Task: estimate the DFT-r2SCAN result for Ti3NbGa2 [P-3m1].
Answer: energy of formation -0.47 eV/atom

Q: What does r²SCAN+rVV10 give for tetragonal AuI₂Br [I4/mcm, No. 140]?
A: The energy of formation is -0.05 eV/atom.